Simulation summary

r²SCAN+rVV10 gives the band of the bend of OH bonded to Hf and Si (mixed with the Si-O stretch of O bonded to Hf and Si; one mode per cell) at the reacting site after the step O-HfCl2(OH)* + H2O → O-HfCl(OH)2* + HCl (earlier: HfCl4 binds at O-H and loses Cl as HCl, then H2O replaces the grafted group's Cl with OH, releasing HCl) on α-cristobalite SiO2(101) with 4.9 single silanols per nm² (1.6 nm² cell) (remark: such values missed their lab check in r2SCAN+rVV10; the product may have lower forms) a harmonic frequency of 1047 cm-1.
r²SCAN on r²SCAN+rVV10 geometries predicts that an O atom (in C11H19O2; bonded to C, and to Zr of the surface; accepting an H bond from O; one of 2 alike) of reacted 2,2,6,6-tetramethyl-3,5-heptanedione (enol) (split into C11H19O2 (on Zr) and H (on O)) on hydroxylated monoclinic ZrO2(-111), with 4.5 bridging OH per nm² (coverage 0.56 per nm²) (remark: other products may be lower) has an initial-state Bader charge of O (no core hole) of -1.28 e, an O Bader charge (core-hole state, incl. hole charge) of -0.77 e, an adsorbate Bader electron gain in the core-hole state (overstates charge transfer) of 0.19 and a spread of initial-state O 1s binding-energy shifts over like sites (maximum minus minimum) of 0.08 eV.
DFT-r2SCAN gives an In atom (bonded to 6 O; 3.57 Å from the defect) at interstitial H (charge -1; as H on metal; nearest metals Ga at 1.6 Å, In at 2.6 Å, Ga at 2.7 Å, Zn at 2.7 Å and Ga at 2.8 Å) in amorphous In-Ga-Zn oxide (In:Ga:Zn = 2:1:1) (remark: such values missed their lab check, which had only other elements; a learned potential made the glass; usually not the lowest form at this charge) a ¹¹⁵In nuclear quadrupole coupling constant (C_Q) of 169 MHz and an asymmetry parameter η of the electric field gradient tensor of 0.23.
rev-vdW-DF2 predicts that Si substituting for Co at the coincidence interface of B20 CoSi(001) with two sheets of graphene (0.77 nm² per antisite atom, surface-cell ratio 4:15, rotation angle 15°, 0.8% and -3% strain applied to graphene) (remark: not checked against measurements; an idealized interface, with no sites tried inside the graphene; the interface was relaxed in a higher electronic state) has an E_seg,min (from a substitutional site in bulk CoSi, negative if bound) of -2.11 eV.
DFT-HSE06 predicts that tetragonal (P42/nmc) HfO2 with Si on 6.25% of the cation sites and Sn on 6.25% of the cation sites (stress-free, one quasi-random Hf28Si2Sn2O64 cell) (remark: not checked against measurements; the tetragonal cell is distorted, and is tetragonal only on average) has a computed bandgap energy (counting any defect levels) of 5.36 eV.
rev-vdW-DF2 on r²SCAN+rVV10 geometries predicts that one F atom on free-standing graphene with a six-atom hole (one ring) whose 6 rim atoms each carry one F (remark: r2SCAN+rVV10 missed the one such barrier measured; changing places with one of the sheet's atoms may be far easier; changing places with one of the sheet's atoms is probably far easier; partly strain, at r2SCAN+rVV10's lattice constant) has an ETS for permeation (relative to the free atom) of -0.28 eV, an energy of the penetration transition state referenced to ½ F2 of 0.90 eV and an energy relative to an adatom on the pristine sheet, at the transition state for passing through of 1.61 eV.
HISS + one-dimensional multiphonon theory with HSE06 coupling predicts that an interstitial Fe atom in monoclinic hafnium oxide (P21/c) (overall spin moment 4 μB when the defect charge is +2, 3 μB when it is +1) (remark: other routes probably dominate; depends on where the coupling is taken; such values missed their lab check badly, and real capture can be far faster) has a direct multiphonon electron capture cross-section at 300 K, charge state +2 of 6e-23 cm².
DD-r²SCAN gives the Al-Al pair (Al_Si–Al_Si) in 4H-silicon carbide (most stable configuration of each charge state) (remark: the spin is unsure; not checked against measurements) a minimum principal component of the elastic dipole tensor for q = 0 (positive = expansive) of 5.9 eV, an intermediate eigenvalue of the elastic dipole tensor in charge state 0 (positive for lattice expansion) of 8.9 eV and a P1 in the 0 charge state (elastic dipole principal values ordered P1 ≥ P2 ≥ P3, positive for dilatation of the crystal) of 16.8 eV.
rev-vdW-DF2 predicts that Mo in place of one Si atom 2.8 Å below the Si/Ti-terminated C54-TiSi2(131) surface (axes a < b < c) (remark: this method missed its lab check on pure metals) has a substitution energy of Mo for Si relative to bulk Mo and bulk Si of 1.27 eV and an impurity segregation energy, E(this site) − E(same site type 4.6 Å deep) of -0.42 eV.
BEEF-vdW on rev-vdW-DF2 geometries predicts that an ordered monolayer of the alkyne C12H5F17 (Ge-H* + R-C≡CH → Ge-CH=CHR*, R = 1H,1H,2H,2H-perfluorodecyl) on H-terminated Ge(111) (one H per surface Ge atom) (areal density 2.89 nm⁻², 2-molecule supercell) (remark: not checked against measurements) has an average reaction energy per adsorbate (uncoated surface and gas as reference, negative = favourable) of -2.65 eV.
DD-PBE0 on HSE06 geometries gives the O-Si pair (O_i–Si_Al) in sapphire (alumina) (charge state 0, total spin 1/2, approximate point group C1) (remark: this charge is never the stable one) a total aluminum spin population of -0.02 electrons, a total oxygen spin population of 1.02 electrons and a total silicon spin population of 0.00 electrons.
LAK on r²SCAN geometries gives an O atom (bonded to 4 In; 3.66 Å from the defect) at interstitial H (charge -1; as a hydroxyl; nearest metals In at 2.3 Å, In at 2.7 Å, In at 2.7 Å, In at 2.8 Å and In at 3.1 Å) in In2O3 (amorphous) (remark: such values missed their lab check; a learned potential made the glass; it may ionize in a larger cell; metals trap two of the electrons, and in HSE06 such forms are almost never as stable as charge +1; includes a lasting rearrangement of the glass) a ¹⁷O quadrupolar coupling constant C_Q of -2.82 MHz.
DFT-r2SCAN predicts that Ar solute at the Σ5(310)[001] STGB in fcc Cu (solute at the most compressed Cu site of the GB, 1 atom per 0.81 nm²) (remark: this method missed its lab check) has a segregation energy relative to a substitutional site in bulk Cu (negative = favorable segregation) of -0.95 eV.
harmonic transition-state theory on optB88-vdW//rev-vdW-DF2 predicts that the reaction Rh(acac)3* → Rh(CH3C(O)CHC(CH2)O)(acac)2* + H* on Rh(211) predosed with 5.6 NH per nm² (1.78 nm² cell, acac: acetylacetonate) (remark: the same calculation in rev-vdW-DF2 missed its lab check on clean surfaces' barriers; may be too fast, as any rise to the separated fragments isn't counted) has a 200 °C forward rate constant, log10(k/s⁻¹) of 5.3, a 300 °C forward rate constant, log10(k/s⁻¹) of 6.4 and a 400 °C forward rate constant, log10(k/s⁻¹) of 7.2.
rev-vdW-DF2//r²SCAN+rVV10 predicts that a neutral Te atom on Si's site in biaxially strained H-covered Si(001)-(2×1), ε = −1.5% (2.29 nm² surface cell) (remark: r2SCAN+rVV10 missed its lab check) has a ΔE_seg (ninth layer to top layer, H of that site removed as ½ H2), negative if favourable of -1.55 eV.
PBEsol on r²SCAN geometries gives Ir diffusion by exchange with a vacancy in ScAl (Pm-3m) (at an Al lattice site with a paired Al vacancy, rich limits bounded by the pure elements or by spontaneously forming vacancies, no competing compounds included) (remark: the same calculation in r2SCAN missed its lab check; the whole cell distorts, so it may depend on the cell's size; an upper bound; diffusion in real samples may be far faster) a Sc-rich activation energy for diffusion via equilibrium vacancies of 3.02 eV and an Al-rich activation energy for diffusion via equilibrium vacancies of 3.96 eV.
harmonic transition-state theory on optB88-vdW//rev-vdW-DF2 gives the reaction CH3CH2I* → CH3CHI* + H* on Ru(0001) precovered with 1.3 dmpd per nm² (1.59 nm² cell, dmpd: 2,4-dimethylpentadienyl) (remark: the same calculation in rev-vdW-DF2 missed its lab check on clean surfaces' barriers; any barrier to entering the layer is left out; only an estimate, as no saddle converged; further bonds break past the saddle) a log10 of the reactive sticking coefficient at 300 °C, neglecting site blocking by the layer of -0.3.
LAK on r²SCAN geometries gives an O atom (bonded to 4 In; 2.82 Å from the defect) at interstitial H (charge +1; as a hydroxyl; nearest metals In at 2.5 Å, In at 2.6 Å, In at 2.6 Å, In at 2.7 Å and In at 3.2 Å) in amorphous oxide with a metal composition of In:Ga:Zn = 10:1:1 (remark: such values missed their lab check; a learned potential made the glass) a ¹⁷O quadrupolar coupling constant C_Q of 1.74 MHz.
LAK on r²SCAN geometries gives an O atom (bonded to 1 In and 2 Ga; 1.53 Å from the defect) at an O vacancy with one H 4.4 Å away (charge +1; as H on metal; the missing O was bonded to 1 In and 2 Ga; the metals nearest to the vacant site are Ga at 2.1 Å, Ga at 2.5 Å, In at 2.7 Å, In at 3.1 Å and Ga at 3.2 Å) in indium gallium oxide (amorphous, 2 In per 1 Ga) (remark: such values missed their lab check; a learned potential made the glass; the sign means little, as η is near 1) a ¹⁷O quadrupolar coupling constant C_Q of -4.75 MHz.
rev-vdW-DF2 predicts that an ordered monolayer of the thiol C11H25NS (R-SH → RS* + ½ H2, R = 11-aminoundecyl) on W(110) (clean surface) (areal density 3.54 nm⁻², 1-molecule supercell) has a no. of gauche bonds in tails of 0 per cell, an average number of bonds to the surface of 3 per molecule and a mean d(S_mol–W_surf) of 2.48 Å.
DFT-HSE06 predicts that Au on Si's site with added H near the interface of SiO2 on Si0.75Ge0.25(001) strained to Si (in the Si0.75Ge0.25, 3.6 Å away from interface 1) (remark: one site in one model) has a net spin magnetic moment in charge state 0 of 0.00 μ_B.
DFT-r2SCAN predicts that interstitial Cl in IrO2 (P42/mnm) (another low site, Cl takes a site of O and pushes that atom out, Cl next to 3 Ir and 4 O, host O displaced off the lattice sites, 0.26 Å from the nearest ideal O site) has a shortest chlorine-iridium distance of 2.17 Å and a shortest chlorine-oxygen distance of 2.57 Å.
LDA + Landauer transport gives the symmetric tilt grain boundary in hcp Ti with tilt axis [1-210] and grain boundary plane (10-16) (remark: the same calculation in r2SCAN missed its lab check; its magnetic state is unsure) a RA product of 2.16 fΩ m², a mean reflection coefficient for electrons of 60.7 % and a ballistic Landauer conductance per unit area of 0.2813 ×10¹⁵ S/m².
transition-state theory on HSE06-D3(BJ)//r²SCAN+rVV10 gives the reaction AsH3(g) + Cl* → AsH2* + HCl(g) (exchange with a surface group; the molecule's H atom bonds to the surface group's Cl atom, and the rest of the molecule stays on the surface) at a surface In atom at the trench's edge on otherwise clean InAs(001)-β2(2×4) surface (neighbouring As capped by H, 2.96 nm² simulation cell) (remark: not checked against measurements; the barrier may be largely the molecule's release from another site) a log₁₀ of the rate of crossing the barrier from the gas, per free site, in s⁻¹, at p = 1 Torr and T = 400 °C of -2.7, a log₁₀ of the rate of crossing the barrier from the gas, per free site, in s⁻¹, at p = 1 Torr and T = 550 °C of -1.7, a log₁₀ of the rate of crossing the barrier from the gas, per free site, in s⁻¹, at p = 1 Torr and T = 700 °C of -0.9, a log10 k (s⁻¹) for barrier crossing from the adsorbed state, 400 °C of 1.5, a log10 k (s⁻¹) for barrier crossing from the adsorbed state, 550 °C of 3.5 and a log10 k (s⁻¹) for barrier crossing from the adsorbed state, 700 °C of 4.9.